Task: estimate the r2SCAN meta-GGA result for MnPt₁₂In₃ intermetallic in P4/mmm.
Answer: D_calc 17.92 g cm⁻³, decomposition energy (negative if stable) 6 meV atom⁻¹, E_coh 5.36 eV atom⁻¹ and DOS at EF 0.86 per eV per atom

Task: estimate the r²SCAN+rVV10 result for Tl₂CdSnTe₄ (thallium cadmium tin telluride) in I4̄2m.
Answer: incompressibility 27 GPa

Q: What does Boltzmann equation in r²SCAN+rVV10 give for Cd3Te2S in Cmc21 (temperature: 300)?
A: The average lattice thermal conductivity at 300 K from the Boltzmann transport equation with r2SCAN is 2.97 W/mK, the smallest eigenvalue of the κL tensor at 300 K (r2SCAN-BTE) is 2.85 W/mK, the lattice thermal conductivity anisotropy ratio κ_max/κ_min at 300 K (BTE, r2SCAN) is 1.11, the mean relative phonon linewidth at 300 K (BTE, r2SCAN) is 2.41 % and the fractional contribution of intermode tunnelling to κph at T = 300 K from the phonon Boltzmann equation in r2SCAN is 3.15 %.

Task: estimate the DFT (PBEsol) result for the (20-21) surface of Pm3Er in P63/mmc.
Answer: work function 3.12 eV

Q: What does r²SCAN+U give for Mg₂VO₃ (magnesium vanadium oxide) in I4/mmm?
A: The D_calc is 4.25 g cm⁻³ and the decomposition energy (negative if stable) is 14 meV atom⁻¹.

Task: estimate the r2SCAN meta-GGA result for the (201) facet of Hf₂Ti₂N₃ (hafnium titanium nitride) in C2/m.
Answer: surface energy γ 1.92 J m⁻²

Task: estimate the r2SCAN meta-GGA result for Hf(SO₄)₂ (hafnium sulphate) in Pnma.
Answer: average volume per atom 11.6 Å³ per atom

Task: estimate the r2SCAN meta-GGA result for the (102) surface of SmPdSb2 in P4/nmm.
Answer: surface energy γ 0.78 J m⁻²

Q: What does Boltzmann equation in r²SCAN give for SrP₃ (strontium phosphide) in C2/m?
A: The fractional contribution of intermode tunnelling to κph at T = 300 K from the phonon Boltzmann equation in r2SCAN is 5.53 %, the lattice thermal conductivity anisotropy ratio κ_max/κ_min at 300 K (BTE, r2SCAN) is 1.39, the smallest eigenvalue of the κL tensor at 300 K (r2SCAN-BTE) is 2.30 W/mK, the mean relative phonon linewidth at 300 K (BTE, r2SCAN) is 1.43 % and the average lattice thermal conductivity at 300 K from the Boltzmann transport equation with r2SCAN is 2.76 W/mK.

Task: estimate the r2SCAN meta-GGA result for YTaRu₂ intermetallic in Fm3̄m.
Answer: average volume per atom 17.2 Å³ per atom

Q: What does r²SCAN+U give for NaMnSi2O6 in C2/c?
A: The net magnetic moment μ is 0.40 μB/atom.

Task: estimate the r²SCAN+rVV10 result for the (110) facet of AgZn₂AlTe₄ (silver zinc aluminum telluride) in I4̄2m.
Answer: surface energy γ 0.44 J m⁻²